TiSO5 [Pnma] (at 1.5 GPa) was studied in DFT (PBEsol), where its maximum first-shell bond length around titanium equals 2.085 Å and its relative volume change equals -1.434 %.
Within r2SCAN meta-GGA, the hafnium tungsten titanium oxide HfWTi2O8 [No. 44] (-1.6% uniaxial strain along [010]) is found to have a maximum first-shell bond length around titanium of 1.996 Å and a ⟨ε_⊥⟩ of 0.318 %.
the titanium platinum silicide TiPtSi [No. 62] (+2% biaxial strain in the (001) plane) was studied in DFT (PBEsol), where its maximum first-shell bond length around titanium equals 3.387 Å and its lattice strain Δd/d_0 of the (001) planes equals -1.374 %.
Within DFT (PBEsol), ordered BaZr0.5Ti0.5O3 [No. 25] (-3% biaxial strain in the (001) plane) is found to have a maximum first-shell bond length around titanium of 2.001 Å and a lattice strain Δd/d_0 of the (001) planes of 3.542 %.
Within r2SCAN meta-GGA, HfTiMo2Si8 [Pm] (+1.6% biaxial strain in the (100) plane) is found to have a maximum first-shell bond length around titanium of 2.832 Å and a lattice strain Δd/d_0 of the (100) planes of -1.351 %.
Within r2SCAN meta-GGA, ordered Hf0.25Ti0.75N [No. 65] (+2% biaxial strain in the (100) plane) is found to have a maximum first-shell bond length around titanium of 2.203 Å and a lattice strain Δd/d_0 of the (100) planes of -1.157 %.
the lead zirconium titanium oxide Pb3ZrTi2O9 [No. 25] (+1% biaxial strain in the (001) plane) was studied in r2SCAN meta-GGA, where its maximum first-shell bond length around titanium equals 2.040 Å and its lattice strain Δd/d_0 of the (001) planes equals -1.910 %.
TiSi (titanium monosilicide) [No. 65] (-3% uniaxial strain along [001]) was studied in DFT (PBEsol), where its maximum first-shell bond length around titanium equals 2.770 Å and its ⟨ε_⊥⟩ equals 1.114 %.
HfTi2V3N6 [C2/m] (-2% uniaxial strain along [001]) was studied in r2SCAN meta-GGA, where its maximum first-shell bond length around titanium equals 2.135 Å and its ⟨ε_⊥⟩ equals 0.412 %.
the tin titanium oxide SnTi2O6 [No. 5] (+1.5% biaxial strain in the (001) plane) was studied in DFT (PBEsol), where its maximum first-shell bond length around titanium equals 1.815 Å and its lattice strain Δd/d_0 of the (001) planes equals 0.267 %.
the barium titanium zirconium oxide Ba3Ti2ZrO9 [No. 65] (-0.8% biaxial strain in the (001) plane) was studied in r2SCAN meta-GGA, where its maximum first-shell bond length around titanium equals 2.055 Å and its lattice strain Δd/d_0 of the (001) planes equals 0.528 %.
Ti2SiTe6 [No. 12] (-1% biaxial strain in the (001) plane) was studied in PBE+D3(BJ), where its maximum first-shell bond length around titanium equals 2.778 Å and its lattice strain Δd/d_0 of the (001) planes equals 0.767 %.
Within DFT (PBEsol), Ti2GeSi3 [P2/c] (-1% biaxial strain in the (001) plane) is found to have a maximum first-shell bond length around titanium of 3.226 Å and a lattice strain Δd/d_0 of the (001) planes of 0.242 %.
Within DFT (PBEsol), the Ti-Nb compound Ti5Nb [No. 25] (-2% biaxial strain in the (001) plane) is found to have a maximum first-shell bond length around titanium of 3.048 Å and a lattice strain Δd/d_0 of the (001) planes of 1.680 %.
ordered Zr0.5Ti0.5O2 [No. 65] (+1.5% uniaxial strain along [010]) was studied in DFT (PBEsol), where its maximum first-shell bond length around titanium equals 1.999 Å and its ⟨ε_⊥⟩ equals -0.148 %.
Within DFT (PBE), TiVGe4 [F222] (-0.8% uniaxial strain along [100]) is found to have a maximum first-shell bond length around titanium of 2.856 Å and a ⟨ε_⊥⟩ of 0.147 %.